{"formula": "trigonal In₂GaAlO₄", "sg": "P3̄m1, trigonal", "xc": "DFT-PBEsol", "modulus of rigidity (Hill average) [GPa]": 84.82, "Hill Young's modulus E_H [GPa]": 214.8, "stiffness matrix element C11 [GPa]": 286.6, "stiffness matrix element C12 [GPa]": 90.22, "stiffness matrix element C13 [GPa]": 53.76, "stiffness matrix element C33 [GPa]": 417.0}
{"formula": "inverse perovskite Ti₃AlN", "case": "+2% uniaxial strain along [110]", "xc": "DFT-PBEsol", "remark": "without LO-TO splitting", "top zone-centre optical mode [cm^-1]": 675}
{"formula": "tr3-calcium disilicide", "case": "-1.2% biaxial strain in the (0001) plane", "xc": "DFT-PBE", "density of electronic states g(E) within roughly 0.2 eV on either side of the Fermi level [states/eV per atom]": 0.224, "average Fermi velocity [10⁵ m/s]": 4.072, "E_strain [meV atom⁻¹]": 3.233, "average of the two in-plane principal stresses (tension taken as positive) [GPa]": -1.981}
{"formula": "rhombohedral Ta₃Nb₃Ge₂", "sg": "R32, rhombohedral", "case": "+1.5% uniaxial strain along [0001], other dimensions held", "xc": "DFT-PBE", "density of electronic states g(E) within roughly 0.2 eV on either side of the Fermi level [states/eV per atom]": 1.216}